DFT results

1. Ru [P63/mmc], solute W on the (0001) surface, unreconstructed, with the A step (close-packed, with a square microfacet), on the vicinal (01-19) surface with terraces 10.5 Å wide on average, between A and B steps in turn, one W per 8.1 Å of step, with W in place of a step-edge Ru atom: r2SCAN+rVV10 on rescaled PBEsol geometries W magnetic moment 0.0 μB